| Formula | Functional | Shortest interatomic distance across the interface [Å] | Interface dipole Δ [eV] |
|---|---|---|---|
| RuTe2 (111) with a Lu (0001) overlayer | r2SCAN+rVV10 | 2.81 | -1.12 |